First-principles data

| crystal | symmetry | theory | calculated energy gap [eV] |
|---|---|---|---|
| CrO5Ru | Immm, #71 | r2SCAN+rVV10 | 0.00 |
| O5PtSn3 | P2/c, #13 | r2SCAN+rVV10 | 0.00 |